[PBE] Cu5YS4 (#10): volume = 17.2 Å³/atom
[r2SCAN+rVV10] Hg2CuBr5 (#8): volume = 28.6 Å³/atom
[r²SCAN] ScNaBr4 (#15): volume = 32.4 Å³/atom
[r²SCAN] Fe3Ta (#225): volume = 12.9 Å³/atom
[r2SCAN+U] RhBO3 (#167): volume = 9.0 Å³/atom
[r²SCAN] ZrTi2N4 (R-3m): volume = 11.9 Å³/atom
[r²SCAN] Y3Au3Ga8 (Immm): volume = 18.7 Å³/atom
[HSEsol] Ag3CsTe2 (#164): volume = 38.1 Å³/atom